Calculated properties

vdW-DF-C09 gives N2NbTi [P-6m2] a ΔHf of -1.8 eV/atom. GGA-PBEsol predicts that a sheet of WSe2 (tungsten diselenide) has a ΔHf of -0.5 eV/atom. GGA-PBEsol predicts that CuPt [P4/mmm] has a ΔHf of -0.1 eV/atom. GGA-PBEsol predicts that AlGaNP [Pmm2] has a ΔHf of -0.5 eV/atom. PW91 gives AgF6Si [P-1] (remark: doubtful: it includes the strain energy of another functional's geometry) a ΔHf of -2.3 eV/atom. PBE+SOC predicts that Hg6S3Se2Te [Cm] (remark: doubtful: it includes the strain energy of another functional's geometry) has a ΔHf of -0.3 eV/atom. r²SCAN gives C2O6Ti [C222] a ΔHf of -1.6 eV/atom. PET-OMat-S (machine-learned potential) predicts that NaAu (sodium auride) [Fd-3m] has a ΔHf of -0.3 eV/atom. PET-OMat-S (machine-learned potential) predicts that TaCr5N6 [Cm] has a ΔHf of -0.7 eV/atom. GGA-PBEsol predicts that W2O3S3 [Cmm2] has a ΔHf of -1.1 eV/atom. GGA-PBE predicts that HfO6SnZn2 [R3] has a ΔHf of -2.0 eV/atom. MACE-MPA-0 (machine-learned potential) predicts that Nb2O10SbTa [P4mm] has a ΔHf of -2.3 eV/atom. LDA predicts that O6Pb2SnZr [Cm] (remark: doubtful: it includes the strain energy of another functional's geometry) has a ΔHf of -2.1 eV/atom. SevenNet-l3i5 (machine-learned potential) predicts that LaNbO6Sr2 [P4/mmm] has a ΔHf of -2.7 eV/atom. PET-OMat-S (machine-learned potential) predicts that AlGa6Sb7 [R3m] has a ΔHf of -0.1 eV/atom. PET-OMat-S (machine-learned potential) gives As2Au2InP [P3m1] a ΔHf of 0.1 eV/atom. GGA-PBE predicts that ordered Hf0.5Ti0.5Cl4 [P2] (remark: doubtful: it includes the strain energy of another functional's geometry) has a ΔHf of -1.8 eV/atom. Experimentally, Rb2SnCl6 (Fm-3m) has a formation enthalpy of -1529 kJ/mol (single crystal, 298 K). r²SCAN predicts that vacancy-ordered double perovskite rubidium hexachlorostannate has a ΔHf of -1.7 eV/atom. r²SCAN predicts that O9Pb3TiZr2 [Amm2] has a ΔHf of -2.6 eV/atom. GGA-PBE predicts that BaSrInTaO6 [F-43m] has a ΔHf of -2.7 eV/atom. r²SCAN predicts that C6SiTi5 [P31m] has a ΔHf of -0.6 eV/atom. GGA-PBE gives N2P2Si3 [Pm] a ΔHf of -0.3 eV/atom. rev-vdW-DF2 gives ordered Si1.5Ge0.5C [P3m1] a ΔHf of 0.1 eV/atom. r²SCAN gives O5WZr [I4mm] a ΔHf of -2.7 eV/atom. GGA-PBE predicts that BeHgS4Zn2 [P3m1] has a ΔHf of -0.6 eV/atom. PET-MAD-S 1.6 (machine-learned potential) gives ordered Sn0.3Ge0.1Si0.6 [R3m] a ΔHf of 0.1 eV/atom. WC predicts that ordered Hf0.2Zr0.8N [R-3m] (remark: doubtful: it includes the strain energy of another functional's geometry) has a ΔHf of -1.9 eV/atom. As measured, MoC (phase not stated) has a formation enthalpy of -8.368 kJ/mol (298 K). GGA-PBE predicts that cubic molybdenum monocarbide has a ΔHf of 0.1 eV/atom. GGA-PBEsol gives SbScSeTe2 [Imm2] a ΔHf of -0.5 eV/atom. PET-OMAD-S (machine-learned potential) predicts that TaWS3Te [P3m1] (remark: doubtful: it includes the strain energy of another functional's geometry) has a ΔHf of -0.8 eV/atom. MACE-MPA-0 (machine-learned potential) predicts that BeCSnTe [I212121] has a ΔHf of 0.4 eV/atom. MACE-MPA-0 (machine-learned potential) predicts that CuFeIr2Ti4 [R-3m] has a ΔHf of -0.6 eV/atom.